Simulation summary

formula & symmetry & functional & resistivity times mean free path along worst axis [×10⁻¹⁶ Ω m²] \\
\hline
one-dimensional long-period superstructure PdCu3 & P4/mmm & r²SCAN & 14.3 \\
V3Cr2Al & P4/mmm & r²SCAN & 163 \\